| Crystal | Symmetry | System | Theory | Calculated widest gap near the Fermi level [eV] | Calculated gap between filled and empty levels [eV] |
|---|---|---|---|---|---|
| RbLaSiC4N8 | I-4 | neutral Rb interstitial, 30-atom cell | hybrid DFT (HSE06) | 5.089 | 0.000 |
| MnS₄Sc₂ | No. 12 | nitrogen on the sulfur site (4-fold site), 1-in-16 replacement | DFT (r2SCAN) | 0.739 | 0.106 |